DFT results

- TlCdInCl6 (P312): GGA-PBEsol softest optical mode frequency at q = 0 (negative if unstable) 33.17 cm^-1, mean electronic dielectric constant ε$_∞$ 3.454, directionally averaged long-wavelength refractive index 1.858, birefringence Δn (n$_e$ − n$_o$) -0.034
- CuNiO2 (C2/m), -1% biaxial strain in the (001) plane: PET-OMat-S (machine-learned potential) softest optical mode frequency at q = 0 (negative if unstable) 135.0 cm^-1
- In6P4SbAs (Cm), -3% biaxial strain in the (010) plane: r2SCAN meta-GGA softest optical mode frequency at q = 0 (negative if unstable) 32.39 cm^-1
- chalcopyrite MgGeP$_2$, +1% isotropic strain within the (100) plane: HISS+SOC softest optical mode frequency at q = 0 (negative if unstable) 123.6 cm^-1
- BaSrCa2Sb2O (I4mm), -2.4% biaxial strain in the (001) plane: PBEsol0 softest optical mode frequency at q = 0 (negative if unstable) 66.39 cm^-1
- chalcopyrite AgAlS$_2$, pressurized to 1.5 GPa: r2SCAN+D3(BJ) softest optical mode frequency at q = 0 (negative if unstable) 29.43 cm^-1, mean electronic dielectric constant ε$_∞$ 5.337, directionally averaged long-wavelength refractive index 2.310, birefringence Δn (n$_e$ − n$_o$) -0.084; vs observed: AgAlS2 (chalcopyrite, I-42d) at ambient pressure: refractive index 2.3
- Sr$_6$AsN (C2/m, monoclinic): HISS softest optical mode frequency at q = 0 (negative if unstable) 54.29 cm^-1
- Ga$_3$AlBP$_5$ (R3m, rhombohedral): r2SCAN meta-GGA softest optical mode frequency at q = 0 (negative if unstable) 65.19 cm^-1
- KInO$_2$ (R3m, rhombohedral): r2SCAN meta-GGA softest optical mode frequency at q = 0 (negative if unstable) 105.1 cm^-1, basal-plane (⊥ c) lattice thermal conductivity at room temperature 13.08 W/m·K, lattice contribution to the c-axis thermal conductivity at room temperature 5.844 W/m·K
- Nb$_2$RuNi (P4/mmm, tetragonal): HSE06 hybrid DFT softest optical mode frequency at q = 0 (negative if unstable) 121.4 cm^-1
- LuWN3 (Pm): PET-MAD-S 1.6 (machine-learned potential) softest optical mode frequency at q = 0 (negative if unstable) 109.9 cm^-1, directionally averaged lattice thermal conductivity κ$_L$ at room temperature 16.14 W/m·K, lattice thermal conductivity (κ$_{xx}$ + κ$_{yy}$ + κ$_{zz}$)/3 at room temperature with one isotope per element 16.18 W/m·K
- In4AlSb5 (I-4m2): PET-OMat-S+D3(BJ) (machine-learned potential) softest optical mode frequency at q = 0 (negative if unstable) 29.00 cm^-1
- RuRhP (F-43m): SOGGA softest optical mode frequency at q = 0 (negative if unstable) 220.5 cm^-1
- TaRu$_2$Si (P4/mmm, tetragonal): GGA-PBEsol softest optical mode frequency at q = 0 (negative if unstable) 131.6 cm^-1
- La$_4$CS$_2$ (Cmmm, orthorhombic): GGA-PBEsol softest optical mode frequency at q = 0 (negative if unstable) 84.90 cm^-1, dimensionless electron–phonon coupling λ$_{el}$-ph 0.261, electron mean free path (EMFP) at room temperature 6.850 nm
- Y$_2$H$_2$SeS$_3$ (Pm, monoclinic), -0.75% uniaxial strain parallel to [010]: PET-OMat-S+D3(BJ) (machine-learned potential) softest optical mode frequency at q = 0 (negative if unstable) 48.82 cm^-1